First-principles data

Calculations on CrF2 in P21/c with r2SCAN+U yield a Cr 3d electron count per atom (filled states) of 4.3, a barycentre of the filled part of the Cr 3d band referenced to the valence band edge Ev of -1.65 eV, a F 2p electron count per atom (filled states) of 5.7 and a barycentre of the filled part of the F 2p band referenced to the valence band edge Ev of -6.25 eV. Calculations on Ir5TaTi4 in No. 123 with r2SCAN meta-GGA yield a Ti 3d electron count per atom (filled states) of 2.8, an occupied Ti 3d band center relative to the Fermi level of -2.93 eV, a Ta 5d electron count per atom (filled states) of 4.0, an occupied Ta 5d band center relative to the Fermi level of -2.97 eV, an Ir 5d electron count per atom (filled states) of 7.9 and an occupied Ir 5d band center relative to the Fermi level of -3.65 eV.